Calculated properties

When the gas-phase dissociative electron attachment e⁻ + Sn(CH2Ph)Cl3 → SnCl3 + CH2Ph⁻ is calculated with B2GP-PLYP-D3(BJ)//ωB97X-D3(BJ) (remark: not checked against measurements), the thermochemical threshold energy at 0 K is 1.62 eV.
We ran ωB97M-V//ωB97X-D3(BJ) on the gas-phase reaction e + HfH → Hf⁺ + H + 2e (remark: not checked against measurements; includes a large, rough spin-orbit shift; spin-contaminated; an atom's spin-orbit lowering may be too small) and found that its thermochemical threshold energy at 0 K is 9.21 eV.